Simulation summary

[BLYP] Cu1 Ni1 Rh1 Sc1 [No. 216] (remark: doubtful: the average over energy may be far from the value at the Fermi level itself, and can even change the other way): density of states N(E) averaged over approximately EF ± 0.2 eV = 0.562 states/eV per atom